{"formula": "PtAu(11-20) slab", "sg": "P-6m2, No. 187", "case": "6.9 Å thick", "xc": "LDA", "electronic DOS in a window of about ±0.2 eV centered on the Fermi energy [states/eV per atom]": 0.731}
{"formula": "Zr2CSn MAX phase", "sg": "P63/mmc, No. 194", "case": "B incorporated on the C sublattice, substituted fraction x = 1/8", "xc": "PET-MAD-S 1.6 (machine-learned potential)", "substitutional energy [eV]": 0.9}
{"formula": "monoclinic cobalt monogermanide(1 0 0) slab", "case": "17.4 Å thick", "xc": "BLYP", "remark": "doubtful: it includes the strain energy of another functional's geometry", "specific surface energy [J m-2]": 1.0}
{"formula": "HfZr2TaS8", "case": "neutral missing Zr atom (site 1 of 2) in a sheet, supercell size: 24 atoms, reference: pure elements", "xc": "r²SCAN", "E_f [eV]": 7.2}
{"formula": "ZrTiSi2", "sg": "P21/m", "case": "neutral Si vacancy (next to 2 Si, 3 Ti and 4 Zr), 32-atom cell, from the pure elements", "xc": "PBEsol", "E_f [eV]": 2.9}
{"formula": "magnesium orthostannate(0 1 0) slab", "sg": "Pbam, No. 55", "case": "4.9 Å thick", "xc": "PBEsol", "valence band maximum below the vacuum level [eV]": 6.2}
{"formula": "Pd2TeSe", "sg": "P-6m2, No. 187", "xc": "PBEsol", "electronic DOS in a window of about ±0.4 eV centered on the Fermi energy [states/eV per atom]": 0.529, "E_mix (ref. PdSe and PdTe, both P63/mmc) [meV per atom]": 11.27}
{"formula": "VSeTe", "sg": "P-3m1, No. 164", "xc": "r²SCAN", "DOS at the Fermi level [states/eV per atom]": 0.161, "spin polarization near the Fermi level [%]": 5.65, "maximum spin magnetic moment on a single atom [μB]": 1.085}
{"formula": "HfZr", "sg": "P-6m2, No. 187", "xc": "r²SCAN", "electronic DOS in a window of about ±0.4 eV centered on the Fermi energy [states/eV per atom]": 0.863}
{"formula": "B1 lanthanum antimonide(0 0 1) slab", "case": "12.9 Å thick", "xc": "PBE", "specific surface energy [J m-2]": 0.5}
{"formula": "B9GeAl2Sb12", "sg": "Cm, No. 8", "case": "dopants close together", "xc": "PBE+D3(BJ)", "remark": "doubtful: it includes the strain energy of another functional's geometry", "E_int of the pair (< 0 for attraction) [eV]": -1.350}
{"formula": "In2Ga4Se3S3", "sg": "Cm, No. 8", "case": "isolated sheet, layer number N = 1", "xc": "PET-OMAD-S+D3(BJ) (machine-learned potential)", "cleavage energy Ecl [J m-2]": 0.5}